Crystal	Case	Method	Remark	Result
amorphous 3:1:1 indium-gallium-zinc oxide	O atom (bonded to 1 In and 2 Ga; 2.46 Å from the defect) at interstitial H (charge -1; as H on metal; nearest metals In at 1.7 Å, Ga at 2.4 Å, Ga at 2.9 Å, In at 2.9 Å and In at 3.2 Å)	HSE06 on r²SCAN geometries	such values missed their lab check; a learned potential made the glass; usually not the lowest form at this charge	quadrupole coupling C_Q of ¹⁷O 5.79 MHz
α-Al2O3(0001) bearing 15.3 bridging OH per nm² (hydroxylated)	reaction O-Ta(NMe2)4* + H2O → O-Ta(NMe2)3(OH)* + HNMe2 (co-reactant's ligand exchange; following O-H* + Ta(NMe2)5 → O-Ta(NMe2)4* + HNMe2; the grafted Ta is bonded to one O of the surface), slab area 1.37 nm² per cell	transition-state theory on r²SCAN+rVV10	this method missed its lab check on barriers; a higher saddle may lie on the way	log10 of the rate constant of crossing the barrier in s⁻¹ (from the adsorbed state, 300 °C) 6.7; log10 of the rate constant of crossing the barrier in s⁻¹ (from the adsorbed state, 400 °C) 7.4